Computed values

| Compound | Space group | Case | Functional | Remark | Work function [eV] |
|---|---|---|---|---|---|
| TaPd<sub>6</sub>Cu<sub>5</sub> intermetallic | - | (010)-cut slab, ~12 Å thick ({110} of the parent tetragonal lattice), outermost Cu replaced by Ag | HSE06 | - | 4.4 |
| CaCuZnAl intermetallic | R3m, rhombohedral | (11-20) facet, slab thickness = 6.4 Å | HSE06 | - | 3.9 |
| Y<sub>4</sub>ScCu<sub>5</sub> intermetallic | P4/mmm, tetragonal | (101) facet, slab thickness = 13.3 Å | HSE06 | - | 3.4 |
| MgPdAuZn intermetallic | F-43m, cubic | (110) facet, slab thickness = 6.6 Å | r²SCAN | - | 4.4 |
| ZrPdSi (zirconium palladium silicide) | P-62m, hexagonal | (10-10) facet, slab thickness = 22.8 Å | GGA-PBEsol | - | 3.3 |
| Y<sub>5</sub>RuCu<sub>4</sub> intermetallic | P4/mmm, tetragonal | (110) facet, slab thickness = 7.2 Å | HSE06 | - | 3.3 |
| K<sub>2</sub>CuO<sub>2</sub> (potassium copper oxide) | - | (110)-cut slab, thickness ≈ 11 Å, indices referred to the ordered cell, Hg substituted for the outermost Cu | LDA | - | 3.6 |
| TaNiGa intermetallic | P-62m, hexagonal | (10-10) facet, slab thickness = 21.7 Å | r²SCAN | - | 4.3 |
| ScBiSe (scandium bismuth selenide) | P4/nmm, tetragonal | (110) facet, slab thickness = 10.8 Å | HSE06 | - | 3.5 |
| NbHf<sub>2</sub>CN<sub>2</sub>(110) | I4mm, tetragonal | slab thickness = 11.2 Å | optB86b-vdW | - | 3.1 |
| Mg<sub>2</sub>PtSn intermetallic | P4/mmm, tetragonal | (110) facet, slab thickness = 6.6 Å | HSE06 | doubtful | 4.2 |
| Ag5Al2 | I4/mmm | (110) surface, 4.3 Å film | HSEsol | - | 4.4 |
| MoPtPdNi intermetallic | P4mm, tetragonal | (110) facet, slab thickness = 7.7 Å | HSE06 | - | 4.7 |
| TiMo3 | Cmmm | (010) surface, 11.2 Å film | r²SCAN | - | 4.5 |
| Cu<sub>3</sub>Sn intermetallic | P6<sub>3</sub>/mmc, hexagonal | (10-10) facet, slab thickness = 14.3 Å | r²SCAN | - | 4.5 |
| Co<sub>3</sub>Zn intermetallic | R-3m, rhombohedral | (10-10) facet, slab thickness = 5.1 Å | HSEsol | - | 4.4 |
| Nb2MoGe6 | C222 | (001) surface, 6.7 Å film | HSE06 | - | 4.2 |
| Co<sub>4</sub>Al<sub>5</sub>Si (cobalt aluminum silicide) | C2/m, monoclinic | (010) facet, slab thickness = 7.9 Å | r2SCAN-L | - | 4.6 |
| Mn<sub>2</sub>NiAl<sub>3</sub> intermetallic | P4/mmm, tetragonal | (110) facet, slab thickness = 5.9 Å | r²SCAN | - | 4.6 |
| NiCu<sub>3</sub> intermetallic | I4/mmm, tetragonal | (100) facet, slab thickness = 5.3 Å | HSE06 | doubtful | 4.5 |
| CaLaZn intermetallic | I4mm, tetragonal | (100) facet, slab thickness = 9.0 Å | GGA-PBEsol | - | 3.1 |
| Fe<sub>6</sub>Co<sub>2</sub>N (iron cobalt nitride) | I4/mmm, tetragonal | (101) facet, slab thickness = 12.3 Å | HSE06 | - | 4.6 |
| PbCdSnTe<sub>3</sub> (lead cadmium tin telluride) | Imm2, orthorhombic | (100) facet, slab thickness = 6.6 Å | HSEsol+SOC | - | 4.6 |
| Sc<sub>4</sub>Au<sub>2</sub>AgGa intermetallic | R-3m, rhombohedral | (11-20) facet, slab thickness = 4.7 Å | GGA-PBEsol | - | 3.8 |
| Sc<sub>2</sub>Te (scandium telluride) | - | (100)-cut slab, thickness of about 8 Å, with substitution of the outermost Sc by Al | GGA-PBEsol | - | 3.5 |
| Zr<sub>2</sub>Sn intermetallic | I4/mmm, tetragonal | (110) facet, slab thickness = 13.1 Å | GGA-PBEsol | - | 4.1 |
| Sc4Ru3Si | - | (110) film, about 9 Å thick (on the ordered crystal's own axes), with Ni for the outermost Ru | GGA-PBEsol | - | 3.9 |
| AuCu<sub>2</sub>Zn intermetallic | Pmmm, orthorhombic | (110) facet, slab thickness = 4.4 Å | HSE06 | doubtful | 4.5 |
| hexagonal PdTe(10-10) | - | slab thickness = 14.4 Å | LDA | - | 5.1 |
| PdAu4Al | Amm2 | (010) surface, 4.0 Å film | LDA | - | 5.1 |
| HfZr2N | Immm | (100) surface, 9.9 Å film | HSE06 | - | 2.7 |
| Ni<sub>2</sub>AuGa intermetallic | - | (100)-cut slab, thickness ≈ 9 Å, indices referred to the ordered cell, Pt substituted for the outermost Ni | HSE06 | - | 4.8 |